Calculated properties

NbCu [P4/mmm] | PET-OMAD-S (machine-learned potential) | G_VRH 53.53 GPa | isotropic Young's modulus in the Voigt–Reuss–Hill (VRH) scheme 144.9 GPa | elastic modulus C11 214.8 GPa | elastic modulus C12 161.8 GPa | elastic modulus C13 120.0 GPa | elastic modulus C33 247.6 GPa
Mg2GePBr3 [P4/mmm] | PBEsol | volume 23.0 A^3/atom
Co2Au2In3Al3 [Pm], under biaxial strain of +2.4% in the (001) plane | PBE | cell parameter a 5.499 angstrom | length of lattice vector b 4.427 angstrom | c 7.551 angstrom | ρ 8.466 g/cm³ | avg. NN distance rNN 2.581 angstrom | shortest bond length from Al to its first coordination sphere 2.382 angstrom
B1 gallium arsenide | GFN1-xTB (tight binding) | bulk modulus B0 68 GPa [experiment: GaAs (F-43m): bulk modulus = 75.5 GPa]
WMoN2 [Pmma], +1% strain applied along the [010] axis | PBE | average DOS within approximately ±0.2 eV of the Fermi level 0.431 states/eV per atom | strain energy per atom 1.511 meV atom⁻¹ | uniaxial stress (tension positive) 4.914 GPa
Si3Ge5 [Pmm2], under biaxial strain of +0.75% in the (100) plane | Tersoff (force field) (remark: without LO-TO splitting) | highest Γ-point phonon frequency 485 1/cm
MnAu2 [I4/mmm] | PBE (remark: without LO-TO splitting) | highest Γ-point phonon frequency 174 1/cm
Pb2ZrHfSe6 [Cm] | PBE | hole effective mass (harmonic mean over directions) 0.455 m_e
CaBe2As2 [P-3m1] | LDA | volume 16.8 A^3/atom
Sr2ZrFeO6 [Fm-3m] | r2SCAN (remark: doubtful) | volume 12.2 A^3/atom
cadmium metavanadate [C2/m], lattice parameters set to ZnV2O6 values | PBEsol | avg. NN distance rNN 1.753 angstrom | Cd-site bond length averaged over the 4 nearest neighbours 2.230 angstrom
Ni4SiGe3 [Pm] | PET-OMat-S (machine-learned potential) | volume 13.3 A^3/atom
Sn2PbSi [P-4m2] | LDA | bulk modulus B0 50 GPa
Mg2GeSiO6 [R3] | PBEsol | heat of formation -2.56 eV atom⁻¹
PtFeNi6 [Cmmm] | LDA | average DOS within approximately ±0.4 eV of the Fermi level 1.288 states/eV per atom | spin polarization near the Fermi level -41.55 % | largest on-site spin moment 2.710 μ_B
Ag2S [Cmcm], -1.2% biaxial strain in the (100) plane | PBEsol (remark: doubtful) | average high-frequency dielectric constant 10.86 | isotropically averaged refractive index n(λ → ∞) 3.296 [experiment: unstrained Ag2S (P21/c): refractive index = 3.55 (at 589 nm)]